compound, symmetry, case, theory, remark, result
m-zirconia, -, "Ir_Zr, charge -1, atom: O with 3 Zr at 2.07 to 2.13 Å, 2.9 Å from the defect", r²SCAN ΔSCF, such values missed their lab check, O 1s core-level shift relative to the same site in the perfect crystal -0.85 eV; O 1s binding energy minus its site-averaged value in the defect-free lattice -0.63 eV; initial-state contribution to the O 1s core-level shift relative to the same site in the perfect crystal -0.82 eV; final-state relaxation contribution to the O 1s BE shift from the perfect-lattice value at the same site -0.03 eV
"In-Ga-Zn oxide (amorphous, 1:3:6 metal atomic ratio)", -, "O atom (neighbours Zn at 1.96 Å (which has 3 O), Zn at 1.99 Å (4 O), Zn at 2.03 Å (4 O), Zn at 2.28 Å (5 O); 6.05 Å from the defect) at an O vacancy holding one H (charge 0; as H on metal; the missing O was bonded to 1 In and 2 Zn; nearest metals Zn at 1.8 Å, In at 2.2 Å, Zn at 2.5 Å, Zn at 2.8 Å and Zn at 3.0 Å)", LAK on r²SCAN geometries, a learned potential made the glass; it may ionize in a larger cell; this form is never the stable one in HSE06, site-projected s spin magnetisation (PAW sphere) 0.005 electrons; p-electron spin moment of the atom within its PAW sphere 0.034 electrons
gas-phase reaction BiH2(SiMe3) → BiH2 + SiMe3, -, -, PBE0-D3(BJ), -, "r(Bi-Si), leaving ligand, reactant geometry 2.669 Å; total Wiberg-Mayer bond order to the leaving ligand 0.93; relaxed bond force constant k_relaxed for the bond that dissociates 119 N/m; Σq_Bader over the atoms of the leaving ligand, reactant state 0.12 e; electronic dissociation energy to unrelaxed fragments 240 kJ/mol"
isolated neutral P–Y diatomic system, -, "lowest state identified, spin-unrestricted SCF", scalar-relativistic r²SCAN, -, Nα − Nβ at R = 0.2 Å 0.00; Nα − Nβ at R = 0.25 Å 0.00; Nα − Nβ at R = 0.3 Å 0.00; Nα − Nβ at R = 0.35 Å 0.00; Nα − Nβ at R = 0.4 Å 0.00; Nα − Nβ at R = 0.45 Å 0.00
"free-standing porous h-BN monolayer (one six-atom ring missing, 6 edge atoms capped with one H each) interacting with a single H2S molecule", -, physisorbed configuration, HSE06-D3(BJ) on r²SCAN+rVV10 geometries, -, theoretical Γ-point band gap (72-atom sheet supercell) 5.64 eV
aluminum nitride, -, "P_i, q = -1, defect density 1×10²⁰ cm⁻³, without phonon-carrier scattering, orientational average", HSE06 (partly with r²SCAN force constants) + T-matrix and Boltzmann transport, the same calculation in r2SCAN missed its lab check on dopants that give free carriers; the defect's scattering is probably a little low, "thermal conductivity (lattice part, 200 K) 118 W/m-K; thermal conductivity (lattice part, 400 K) 76.5 W/m-K; thermal conductivity (lattice part, 600 K) 58.9 W/m-K"
"a-Si3N4 (4.3 F nm⁻², 4.3 NH nm⁻²)", -, "etch step (*N)SiF3 + COF2(g) → *N(COF) + SiF4(g) (COF2 breaking the last Si-N back bond; once the site has reacted with 2 HF), Si center with bond distances of 1.57, 1.58 and 1.58 Å to F and 1.67 Å to N before reaction, 1.67 Å bond cleaved, 1.16 nm² simulation cell", rev-vdW-DF2//r²SCAN+rVV10, "not checked against measurements; its edge-sharing tetrahedra may be unusually reactive; one patch of a glass that a learned potential made; one site of one small amorphous model; the surface is metastable, as it has a lower form", net energy change from isolated reactants to isolated products -0.94 eV; energy of the adsorbed products relative to the separated reactants -1.27 eV; desorption energy of the gas-phase product 0.33 eV
pristine In0.5Ga0.5As(110), -, "recoil ejection of As from the surface, kick along the outward normal to the As atom, which has 2 As-In and 1 As-Ga bonds to the surface and is outermost, 1.46 nm² cell at 0 K", r²SCAN+rVV10 on r²SCAN geometries, not checked against measurements, single-point removal energy of neutral As with no geometry optimization 5.38 eV
the gas-phase reaction SbH2(SiH3) → SbH2 + SiH3, -, -, ωB97M(2)//PBE0-D3(BJ), -, ΔH_diss(298 K) of the bond 246.7 kJ/mol
amorphous form of InGaZnO4, -, "O atom (neighbours Ga at 1.86 Å (which has 4 O), Zn at 1.91 Å (4 O), Zn at 2.10 Å (5 O), Ga at 2.29 Å (5 O); 2.37 Å from the defect) at an O vacancy (charge +2; the missing O was bonded to 2 In, 1 Ga and 1 Zn; nearest metals Ga at 2.2 Å, Zn at 2.4 Å, In at 2.4 Å, In at 3.0 Å and Zn at 3.4 Å)", LAK with a full core hole on r²SCAN geometries, such values missed their lab check; a learned potential made the glass, O K-edge absorption onset shift relative to the same atom without the defect -0.85 eV; O K-edge XAS spectral centroid relative to that of the same atom in the absence of the defect -0.36 eV
α-cristobalite SiO2(101) slab with single (Q3) silanols at a coverage of 4.9 nm⁻², -, "Zr atom (in C9H17N2Zr; bonded to 2 N and 5 C, and to O of the surface) of the adsorbed product of the step O-H* + ZrCp(NMe2)3 → O-Zr(C5H5)(NMe2)2* + HNMe2, θ = 0.61 nm⁻²", r²SCAN ΔSCF on r²SCAN+rVV10 geometries, "its lab check passed, but had no case like this; its calibration, in a metal, may not carry over; the product may have lower forms; less sure for a transition metal in a compound", BE(Zr 3d5/2) relative to E_vac of the surface prior to adsorption (single-line experimental calibration) 186.42 eV
gas-phase dissociative ionization e⁻ + SnH3Me → SnH3⁺ + CH3 + 2 e⁻, -, -, ωB97M-V//ωB97X-D3(BJ), not checked against measurements, thermochemical threshold Eth(0 K) 10.48 eV
HF* → F* + H* on F-precovered Mo(110) (7.1 F atoms/nm²), -, A = 1.12 nm², harmonic transition-state theory on rev-vdW-DF2, "this method missed its lab check on clean surfaces' barriers; the layer rearranges into a higher form than its reference, and a lower one may exist; an adsorbed state may be short-lived", log₁₀ of the forward rate constant kf (s⁻¹) at 200 °C 9.2; log₁₀ of the forward rate constant kf (s⁻¹) at 300 °C 9.9; log₁₀ of the forward rate constant kf (s⁻¹) at 400 °C 10.4
amorphous Hf2Si2O5N2 network, -, "reaction Hf-N + NH3 → Hf-NH2 + H-N of one molecule with one Hf-N bond, for a representative 2 Å Hf–N bond, attacked Hf coordinated by 5 O and 1 N, leaving N by 2 Si and 1 Hf at 100° and 139° to the bond", rev-vdW-DF2 on r²SCAN+rVV10 geometries, not checked against measurements; a learned potential made the glass; other bonds change too; the search is unsure in glasses with a metal, energy of the molecular precursor state relative to the gas-phase molecule plus the empty glass 0.48 eV
aqueous half-reaction [Ce(HO2)3(H2O)4]⁺ + e⁻ ⇌ [Ce(HO2)3(H2O)3] + H2O, -, "ligand, in any protonation state: peroxide", r²SCAN-D4/SMD//B3LYP-D4 with no outer waters and a literature proton hydration energy, "the same calculation in ωB97M-V/SMD missed its lab check; the method's mean absolute error on like measurements is 0.26 V; Ce's f orbital was held fixed, which can move it by several kJ/mol", E° vs SHE -0.55 V
SiHI2(a) → SiHI(a) + I(a) step on the C49-TiSi2(021) slab terminated by Si (bulk cell with a < c < b), -, -, r²SCAN+rVV10//rev-vdW-DF2, the same calculation in rev-vdW-DF2 missed its lab check; the surface itself rearranges; the saddle has no imaginary mode on a rigid slab, "ETS − EIS, with the adsorbed reactant as initial state 0.06 eV"
HfOsSi, "P-62m, no. 189", r2SCAN-relaxed structure, DFT-PBEsol, -, Fermi velocity averaged over the Fermi surface 5.37 ×10⁵ m/s
m-hafnium oxide, -, "C_O-V_O associate, charge -1, spin 1/2, on the O site with 4 Hf at a mean 2.20 Å and the O site with 3 Hf at a mean 2.08 Å, about C1 symmetry, nucleus: Hf with 7 O at 2.05 to 2.26 Å, 3.37 Å from the atom with the most spin", PBEsol on HSE06 geometries, -, spin-up minus spin-down electron count in the atom's Voronoi cell 0.007 electrons
the gas-phase dissociation SnMe3(SMe)⁻ → SnMe3 + SMe⁻, -, -, ωB97M-V//ωB97X-D3(BJ), not checked against measurements; the ion is at best metastable, 0 K dissociation energy 1.15 eV
W(110) (clean surface), -, "surface W atom (bonded to 10 W, and to Si of the adsorbate; 0.1 Å above the adsorbate-free surface's top heavy atom) beside the adsorbed product of the step SiH2Cl2 → SiH2Cl* + Cl*, θ = 0.88 nm⁻²", RPBE ΔSCF on r²SCAN+rVV10 geometries, "its lab check passed, but had no case like this; the product may have lower forms", "W 4f7/2 core-level binding energy (CLBE, Fermi-level reference, aligned to one measured peak) 31.12 eV; W 4f7/2 CLS relative to the substrate component -0.28 eV"
a-In-Ga-O (cation ratio In:Ga = 1:5), -, "Ga atom (bonded to 4 O at 1.83 to 1.86 Å) (the 2nd highest in coupling of 3 such), quenched structure 2, no defects", LAK on r²SCAN geometries, such values missed their lab check; a learned potential made the glass, quadrupole interaction constant C_Q of the ⁷¹Ga nucleus 9.2 MHz
gallium nitride, -, "N_Ga, charge -1, spin 1/2, about Cs symmetry, nucleus: N with 1 N at 1.46 Å and 3 Ga at 1.98 to 2.14 Å, 1.46 Å from the atom with the most spin, mean of 2 alike", r²SCAN on HSE06 geometries, in a test radical the isotropic part was over 25% off the all-electron value, ¹⁴N Fermi contact hyperfine constant 3.29 MHz; ¹⁴N anisotropic hyperfine constant b (A∥ = a + 2b) 3.23 MHz
amorphous Sc2O3 network, -, "reaction Sc-O + H2O → Sc-OH + H-O of one molecule with one Sc-O bond, lowest located in a site search for this bond type", r²SCAN on r²SCAN+rVV10 geometries, the same calculation in r2SCAN+rVV10 missed its lab check on reaction energies; a learned potential made the glass; the search is unsure in glasses with a metal; the attacked bond doesn't fully break, energy of the product minus that of the free molecule plus the empty glass -0.69 eV
a-Al2O3 (7.2 OH/nm²), -, "reaction Hacac → acac* + H* (by O-H scission; Hacac = acetylacetone (enol)), supercell area of 1.11 nm²", r²SCAN+rVV10, this method missed its lab check on barriers; a lower path may exist; one patch of a glass that a learned potential made; the slab has a lower form, surface reaction barrier starting from the adsorbed state 1.06 eV; energy of the transition state with respect to the separated reactants -0.38 eV